DFT results

Calculations on an In atom (neighbours O at 2.13, 2.14, 2.21, 2.23 and 2.30 Å; nearest metal Zn at 2.90 Å; 2.03 Å from the defect) with the most spin in its sphere at an O vacancy (charge +1; the missing O was bonded to 2 In, 1 Ga and 1 Zn; nearest metals Zn at 1.8 Å, In at 2.0 Å, Ga at 2.1 Å, In at 3.1 Å and Ga at 3.6 Å) in amorphous InGaZnO4 (cooled at 3 K/ps) with HSE06 on r²SCAN geometries (remark: not checked against measurements; a learned potential made the glass; it may ionize in a larger cell; this method's Ga and In couplings were 30 to 70% too small in two measured radicals; the isotropic part lacks core polarization; this form is never the stable one in HSE06) yield an a_iso(¹¹⁵In) of 2690 MHz, a principal value of A(¹¹⁵In) with the smallest magnitude of 2608 MHz, a ¹¹⁵In A-tensor principal value (middle by absolute value) of 2612 MHz and a principal value of A(¹¹⁵In) with the largest magnitude of 2851 MHz.